DFT results

[r2SCAN+rVV10] Ag4CuI5 in I-4: heat of formation = -0.23 eV per atom
[r2SCAN+U] HfLa2MnO6 in P21/c: largest local moment = 4.25 μ_B, net magnetization = 0.00 T, magnetic energy difference ΔE = E_other − EFM (lowest-energy other order) = -2 meV per magnetic atom